Computed values

Mo thermal ALD on Mo(110) (precursor: Mo(allyl)Cp(CO)2, reactant: O2), doses: 10 Pa for 2 s then 100 Pa for 10 s, with 5 s purges
functional: a mean-field microkinetic model on optB88-vdW//rev-vdW-DF2 (worse than guessing on published processes)
remark: this model missed its lab check; the precursor already loosens a ligand as it lands; the model has no sink for the precursor's carbon, so any that stays limits growth; saturation is unsure, as dense layers rebuild the surface; no growth of Mo, with solid MoO2 favoured; that may be false, as this functional puts deposition too far uphill
net Mo growth per cycle (100 °C): 0.00 atoms/nm²
net Mo growth per cycle (200 °C): 0.00 atoms/nm²